Calculated properties

1. bismuth iridate (Fd-3m), r2SCAN structure: r2SCAN + spin-orbit coupling ballistic conductance per area (across the (001) plane) 0.215 ×10¹⁵ S/m², ballistic conductance per area (across the (110) plane) 0.229 ×10¹⁵ S/m², ballistic conductance per area (across the (111) plane) 0.236 ×10¹⁵ S/m²
2. single Cl-for-O substitution in an amorphous InGaZnO4 model obtained by cooling at 270 K ps⁻¹, at an O site originally bonded to Ga at 1.83 Å, Zn at 2.02 Å, In at 2.14 Å, In at 2.21 Å, Fermi level at the conduction band minimum, against ½Cl2 and ½O2: r²SCAN (remark: a learned potential made the glass; not checked against measurements; one site in one model) formation energy (charge +1) 2.58 eV
3. surface decomposition of CH3C(CH2)CH2* to CH3C(CH)CH2* + H* on the Al termination of RuAl(100): rev-vdW-DF2 (remark: not checked against measurements) reaction energy (each species adsorbed separately) 0.72 eV
4. tungsten silicide (I4/mmm), C11b structure, under a constant hydrostatic pressure of 4 GPa, in tension along [001], other stresses relaxed, stress and strain counted from the hydrostatic state: GGA-PBEsol (remark: past the first instability in r2SCAN) true tensile stress (at 10% tensile strain) 34.4 GPa, true tensile stress (at 12.5% tensile strain) 37.6 GPa, true tensile stress (at 15% tensile strain) 39.2 GPa, true tensile stress (at 17.5% tensile strain) 40.1 GPa, true tensile stress (at 20% tensile strain) 39.8 GPa, true tensile stress (at 22.5% tensile strain) 39.0 GPa
5. α-aluminium oxide (R-3c), nearest-neighbor H_i–O_i pair, charge 0, spin 1/2, about C1 symmetry, nucleus: Al with 6 O at 1.82 to 2.04 Å, 2.31 Å from the atom with the most spin: HSE (remark: this charge is never the stable one; the isotropic part lacks core polarization) principal ²⁷Al hyperfine value (smallest in size) -11.5 MHz, principal ²⁷Al hyperfine value (middle in size) -13.4 MHz, principal ²⁷Al hyperfine value (largest in size) -14.2 MHz
6. bare Ru(0001) slab, reaction MoCp2H2 → MoH(C5H5)2* + H* (MoCp2H2 = bis(cyclopentadienyl)dihydridomolybdenum), 1.01 nm² cell: optB88-vdW//r2SCAN+rVV10 (remark: not checked against measurements; a structure isn't fully relaxed) reaction energy (from the separated reactants to the adsorbed products) -2.19 eV
7. decomposition of chemisorbed NO into nitrogen and oxygen adatoms on Ir(111) pre-covered with 9.7 oxygen atoms per nm², 1.03 nm² cell: rev-vdW-DF2 (remark: this method missed its lab check on clean surfaces' barriers; the barrier may be too high, as the path starts above the reactants' lowest state; the layer rearranges into a higher form than its reference, and a lower one may exist; the search may have missed a lower arrangement of the layer) energy of the transition state less that on the clean surface, both relative to the gas 1.76 eV
8. one Ca atom on substrate-free graphene with a hexagonal six-atom vacancy whose 6 undercoordinated edge atoms are exchanged for N, where it lands, in a periodic sheet of 66 atoms: r2SCAN+rVV10 work function (on the atom's side) 3.78 eV
9. AlN (wurtzite), Ga content 16.7% and Y content 16.7% of cation sites, stress-free, one quasi-random Al32Ga8Y8N48 cell, single domain: r2SCAN+rVV10 (remark: not checked against measurements) elastic constant C11 307 GPa, elastic constant C12 139 GPa, elastic constant C13 116 GPa, elastic constant C33 294 GPa, elastic constant C44 90 GPa
10. short-circuited capacitor of tetragonal P4mm KNbO3(001) with Ni-terminated NiAl(001) electrodes, 17 cation planes thick, ending in KO, CsCl-type NiAl strained to fit the film, abrupt single-domain model: PBEsol on r2SCAN+rVV10 geometries (remark: the same calculation in HSE06 missed its lab check; a band edge is near the Fermi level in r2SCAN+rVV10, so carriers may spill into the film) electron barrier (interface that the polarization points away from) 0.70 eV, electron barrier (interface that the polarization points toward) -0.04 eV, hole barrier (interface that the polarization points away from) 0.85 eV, hole barrier (interface that the polarization points toward) 1.58 eV
11. Ni (Fm-3m), solute Ag on the (111) surface, unreconstructed, with the A step (close-packed, with a square microfacet), on the vicinal (557) surface with terraces 12.0 Å wide, one Ag per 7.3 Å of step, with Ag attached to the step as an adatom: GGA-PBEsol height above the unrelaxed step edge 0.17 Å, offset from the unrelaxed step edge towards the lower terrace 2.20 Å, shortest Ag-Ni distance 2.58 Å
12. rutile SnO2 (P42/mnm), interstitial H, in its lowest form at each charge: r²SCAN (remark: not checked against measurements) relaxation volume (charge +1, Fermi level at the valence band top) 2.0 Å³, relaxation volume (charge +1, Fermi level at the conduction band bottom) 10.6 Å³, slope of the formation energy with tensile biaxial strain in the (001) plane (charge +1, Fermi level at the valence band top) -30 meV/%, slope of the formation energy with tensile strain under uniaxial stress along [100] (charge +1, Fermi level at the valence band top, minimum over orientations) -36 meV/%, slope of the formation energy with tensile strain under uniaxial stress along [100] (charge +1, Fermi level at the valence band top, maximum over orientations) 24 meV/%